First-principles data

B-Ta2O5, substitutional Ru on the Ta site; DD-RSH-CAM (remark: less sure for a partly filled d or f shell); transition level above valence band (-1/-2): 3.58 eV; transition level below conduction band (-1/-2): 2.08 eV; transition level above valence band (-2/-3): 4.54 eV; transition level below conduction band (-2/-3): 1.11 eV
(benzene)(1,3-cyclohexadiene)ruthenium adsorbed on bare Cu(111), intact molecule, surface coverage 1.14 nm^-2; rev-vdW-DF2 (remark: the same calculation in r2SCAN+rVV10 missed its lab check); adsorption energy (negative if bound): -0.70 eV
reaction 1/2 [RhCl(PF3)2]2(g) + 1/2 HCHO(g) → Rh(s) + 2 PF3(g) + 1/2 CO(g) + HCl(g); RPBE//rev-vdW-DF2 (remark: this method missed its lab check, putting depositions too far uphill); electronic reaction energy: 1.08 eV; reaction free energy with each gas at 1 bar (200 °C): -0.98 eV; reaction free energy with each gas at 1 bar (300 °C): -1.36 eV; reaction free energy with each gas at 1 bar (400 °C): -1.73 eV
Ta(CH3O)3N* on the N-terminated ε-TaN(10-11) surface; r2SCAN+rVV10//rev-vdW-DF2 (remark: the same calculation in rev-vdW-DF2 missed its lab check); formation energy (against Ta(s), CH4(g), H2O(g), NH3(g) and H2(g)): -3.49 eV
cyclo[C(CH2CH3)(SiH3)CHCHCHCH] adsorbed on Ni/Si-terminated NiSi(010) (axes b < a < c); detailed balance with unit sticking on optB88-vdW//rev-vdW-DF2 (remark: the same calculation in rev-vdW-DF2 missed its lab check on binding energies); log10 of the desorption rate constant in s⁻¹ (200 °C): -6.1; log10 of the desorption rate constant in s⁻¹ (300 °C): -1.5; log10 of the desorption rate constant in s⁻¹ (400 °C): 1.7
diffusion of the O vacancy along the (-101) twin boundary in monoclinic HfO2, Q = +2; DD-PBE0 (remark: not checked against measurements; no finite-size charge correction); migration barrier (along [010]): 1.66 eV; migration barrier (along [-10-1]): 1.27 eV; migration barrier in the easiest direction minus the bulk's: 0.44 eV
gas-phase reaction CH3CHCCCH2 → CH3CCCCH + H2; r2SCAN-D4//PBE0-D3(BJ) (remark: the same calculation in ωB97M-V missed its lab check on main-group barriers); activation enthalpy at 298 K (one step): 322.1 kJ/mol
TiN (Fm-3m), Ni migration by the interstitial mechanism; DFT-r2SCAN; Bader charge of Ni (in the lowest state): 0.33 e; magnetic moment of Ni (in the lowest state): 0.0 μB; relaxation volume (in the lowest state): 15.6 Å³; shortest Ni-N distance (in the lowest state): 1.92 Å; shortest Ni-Ti distance (in the lowest state): 2.16 Å
the aqueous cleavage of the In-N bond of InCl2(H2O)-NH2 (a cluster model of InN) by HCl, 3 further explicit waters, etchant at 1 mol/L, its parts already together, a path on which the metal first binds the new group; ωB97M-V/SMD//B3LYP-D4 (remark: this method missed its lab check; includes the metal's uptake of water; the metal may hold too few waters); electronic energy of the reactant complex relative to the separated reactants: -125.6 kJ/mol; electronic energy of the first transition state relative to the separated reactants (In-Cl forms): -97.6 kJ/mol; electronic energy of the intermediate relative to the separated reactants (with the bond whole and a new group other than water on the metal): -132.3 kJ/mol; electronic energy of the second transition state relative to the separated reactants (In-N breaks): -78.1 kJ/mol; electronic energy of the product complex relative to the separated reactants: -111.1 kJ/mol
Ag (#225), suspended 0.47 nm diameter [111]-oriented nanowire, 7 atoms/cell, 300 K, I ∥ wire axis; PBEsol + non-self-consistent spin-orbit coupling on rescaled r2SCAN geometries (remark: not checked against measurements; run without spin, though it may be magnetic); ballistic conductance: 1.90 G₀; ballistic conductance per cross-sectional area: 0.886 ×10¹⁵ S/m²; ratio to the bulk's ballistic conductance per area: 1.01; ratio to the bulk's conductivity (at the same constant relaxation time): 0.204
atomic Al adsorbed on Al/Ni-terminated NiAl(110) precovered with 12.2 Al per nm², slab cell with a surface area of 1.64 nm²; optB88-vdW//rev-vdW-DF2 (remark: the same calculation in rev-vdW-DF2 missed its lab check on clean surfaces; the surface itself rearranges; the clean surface's cell may differ in width); change in adsorption energy from the clean surface (positive if weaker): -0.37 eV
a-Ga-Zn-O (cation ratio Ga:Zn = 1:2), O atom (bonded to 4 Zn at 1.94 to 2.00 Å) (the lower in coupling of 2 such), no defects, quench #2; LAK on r2SCAN geometries (remark: such values missed their lab check; a learned potential made the glass); quadrupole coupling C_Q of ¹⁷O: -2.15 MHz
tetragonal (P42/nmc) ZrO2 with Ti on 12.5% of the cation sites, clamped to the polar phase's (001) plane at -2% biaxial strain, in its own lowest orientation, one quasi-random Zr28Ti4O64 cell; DFT (LDA) (remark: the same calculation in r2SCAN+rVV10 missed its lab check); mean static permittivity (at fixed strain): 40.5; static permittivity normal to the film (at fixed strain, with its fourfold axis in the film's plane): 51.0; lowest principal static permittivity (at fixed strain): 21.6; middle principal static permittivity (at fixed strain): 47.1; highest principal static permittivity (at fixed strain): 52.7
SnZnY (#194), structure optimized with r2SCAN; PBEsol + Boltzmann transport with a constant mean free path (remark: not checked against measurements); transverse orbital magnetoresistance Δρ/ρ (averaged over three axes, with field times mean free path at 100 T nm): 1.4 %; transverse orbital magnetoresistance Δρ/ρ (averaged over three axes, with field times mean free path at 1000 T nm): 42 %; longitudinal orbital magnetoresistance Δρ/ρ (averaged over three axes, with field times mean free path at 100 T nm): 0.28 %; longitudinal orbital magnetoresistance Δρ/ρ (averaged over three axes, with field times mean free path at 1000 T nm): 4.5 %
PbSr2Ge2 (#65), geometry optimized at the r²SCAN level, axis convention a < c < b; LAK; ballistic conductance per area (across the (111) plane): 0.357 ×10¹⁵ S/m²
4H-SiC (#186), substitutional Mg on the Si site, 4H polytype, charge +1, spin 3/2, on the quasi-cubic site of Si, about C3v symmetry, nucleus: Si with 4 C at 1.88 to 1.89 Å, 2.93 Å from the atom with the most spin; PBEsol on HSE06 geometries (remark: the isotropic part lacks core polarization); isotropic ²⁹Si hyperfine coupling a: -1.00 MHz; axial ²⁹Si hyperfine coupling b (A∥ = a + 2b): -0.13 MHz
tBuCOOH adsorbed on amorphous SiO2 with 4.1 OH per nm², intact molecule, surface coverage 0.69 nm^-2; r2SCAN+rVV10 (remark: one small patch, and a learned potential made the glass; the surface is metastable, as it has a lower form); shortest hydrogen bond (O-H···O, from the surface's H to the acceptor): 1.74 Å; largest change in C-O bond length on adsorption: -0.032 Å; largest change in O-H bond length on adsorption: 0.016 Å
In-Ga-Zn oxide (amorphous, 1:3:6 metal atomic ratio), In atom (bonded to 5 O; 2.89 Å from the defect) at an O vacancy holding two H (charge 0; as two H on metals; the missing O was bonded to 1 Ga and 3 Zn; nearest metals Zn at 2.0 Å, Zn at 2.1 Å, Ga at 2.6 Å, Zn at 2.8 Å and Zn at 3.3 Å); DFT-r2SCAN (remark: not checked against measurements; a learned potential made the glass; with the core hole its sign may differ); initial-state In 1s binding-energy shift (relative to its element's mean in the defect-free film): -0.30 eV; initial-state In 1s binding-energy shift (relative to the same atom without the defect): -0.51 eV
initially bare Pt(111), after adsorbing 5.0 I per nm², reaction 1/2 I2(g) → I(surface), 0.80 nm² cell; rev-vdW-DF2//r2SCAN+rVV10 (remark: r2SCAN+rVV10 missed its lab check; r2SCAN+rVV10's magnetism here may be an artefact); mean reaction energy (from zero up to this coverage): -1.64 eV; mean reaction energy (from 3.7 per nm² up to this coverage): -1.45 eV
a-InGaZnO4, O atom (bonded to 2 Ga and 1 Zn; 2.41 Å from the defect) at interstitial H (charge -1; as H on metal; nearest metals Ga at 1.8 Å, In at 2.0 Å, Zn at 2.3 Å, Ga at 2.9 Å and In at 3.2 Å); DFT-r2SCAN (remark: not checked against measurements; a learned potential made the glass; usually not the lowest form at this charge; includes a lasting rearrangement of the glass; without the cell's charged background, about 0.2 eV higher per unit of positive charge; with the core hole its sign may differ); initial-state O 1s binding-energy shift (relative to its element's mean in the defect-free film): -0.05 eV; initial-state O 1s binding-energy shift (relative to the same atom without the defect): -0.33 eV
polar orthorhombic (Pca21) HfO2 with Ce on 9.38% of the cation sites, stress-free, one quasi-random Hf29Ce3O64 cell, single domain, axis 1 the long one and 3 along the polarization as counted from fluorite; r2SCAN+rVV10 (remark: not checked against measurements); piezoelectric constant d33: -2.7 pm/V; piezoelectric constant d31: -2.4 pm/V; piezoelectric constant d32: -1.6 pm/V; piezoelectric constant d15: -2.1 pm/V; piezoelectric constant d24: 7.1 pm/V; piezoelectric constant d33,f of a clamped film (along c): -4.00 pm/V
AlRu (#221), compressed along the [111] axis, cell otherwise free to relax; DFT-r2SCAN (remark: not checked against measurements; approximate; only a few wavevectors were tested); true stress at the first instability (by a soft phonon): 64.4 GPa; engineering compressive strain at the first instability: 11.2 %
clean (100) surface of germanium with p(2×2) ordering of buckled dimers, Cl atom (bonded to Ge of the surface) of reacted HCl (split into Cl (on Ge) and H (on Ge)), surface coverage 0.78 nm⁻²; HSE06 ΔSCF on r2SCAN+rVV10 geometries (remark: not checked against measurements; other products may be lower); core-level Cl 2p3/2 binding-energy shift (relative to Cl bonded to H in gaseous HCl): -4.35 eV
interstitial H in non-crystalline Ga-Zn oxide of metal ratio Ga:Zn = 1:5, number of atoms: 150, sample index: 6, Fermi level: CBM, reference: ½H2; DFT-HSE06 (remark: a learned potential made the glass; not checked against measurements); formation energy at the most stable site (charge -1, counting only the hydride at -1): 0.67 eV
gas-phase reaction e + RuFCl2 → RuFCl + Cl⁺ + 2e; r2SCAN-D4//ωB97X-D3(BJ) (remark: not checked against measurements); thermochemical threshold energy at 0 K: 15.82 eV
hexagonal La2O3, substitutional Ag on the La site; DFT-r2SCAN; Bader charge of the Ag atom (defect charge +2): 1.13 e; Bader charge of the Ag atom (defect charge 0): 1.11 e; Bader charge of the Ag atom (defect charge -2): 0.55 e; Bader charge of the Ag atom (defect charge -4): -0.38 e
(2×1)-reconstructed Si(100) surface with each dimer capped by one NH2 and one H and all NH2 on the same side of the row, band of the Hf-Cl stretch of Cl bonded to Hf (mixed with the motion of the slab's own bonds; the lower in wavenumber of 2 such; one mode per cell) at the reacting site after the step N-H* + HfCl4 → N-HfCl3* + HCl, 1.2 nm² per periodic cell; r2SCAN+rVV10 (remark: the product may have lower forms; less sure, as it couples to atoms that were held); share of the named motion in the band: 56 %
the gas-phase ion-pair formation e⁻ + SnOCl → SnCl⁺ + O⁻ + e⁻; ωB97M-V//ωB97X-D3(BJ) (remark: not checked against measurements); thermochemical threshold energy at 0 K: 9.06 eV
amorphous Si3N4 with 4.3 NH2 and 4.3 NH per nm², MoO2Cl2 adsorbed on a full inhibitor layer of dichlorodimethylsilane (bound by SiMe2Cl2 + H* → SiC2H6Cl* + HCl; 2.6 per nm²), less one molecule per cell,, 1.16 nm² cell; transition-state theory on optB88-vdW//r2SCAN+rVV10 (remark: not checked against measurements; one patch of a glass that a learned potential made; the slab has a lower form; with estimated vibrations); Arrhenius activation energy of molecular desorption (400 °C): 1.12 eV; log10 of the rate constant of molecular desorption in s⁻¹ (250 °C): 6.5; log10 of the rate constant of molecular desorption in s⁻¹ (400 °C): 8.9; log10 of the rate constant of molecular desorption in s⁻¹ (550 °C): 10.4
clean ruthenium (0001) surface, reaction [C2H3O2]* + Ru(EtCp)(NC4H4) → EtCp* + [C2H3O2]Ru(NC4H4)* (Ru(EtCp)(NC4H4) = (ethylcyclopentadienyl)(pyrrolyl)ruthenium) at a full inhibitor layer of acetic acid (bound by AcOH → C2H3O2* + ½ H2; 7.6 per nm²), supercell area 1.57 nm², p_gas = 10 Pa; transition-state theory on rev-vdW-DF2//r2SCAN+rVV10 (remark: not checked against measurements; from a constrained structure, not a true saddle; with estimated vibrations); log10 of the rate constant of the reaction from the adsorbed state in s⁻¹ (250 °C): -64.0
reaction MoH2Cp2* → MoHCp2* + H* on Si-terminated tetragonal MoSi2(112) precovered with 15.7 Si per nm², slab cell with a surface area of 1.65 nm²; harmonic transition-state theory on rev-vdW-DF2 (remark: this method missed its lab check on clean surfaces' barriers; the barrier may be far too high, as the path may not begin at the reactant's lowest pose; the search may have missed a lower arrangement of the layer; the layer is metastable; may be too fast, as any rise to the separated fragments isn't counted); log10 of the reaction probability per collision from the gas (300 °C): -0.1
excess Mo atom in non-crystalline Ru50Ti50, atom relaxed after insertion at the largest voids, unweighted mean over sites; RPBE on r2SCAN geometries (remark: not checked against measurements; a learned potential made the glass); solution energy at the easiest hop's saddle (against bulk Mo): 1.98 eV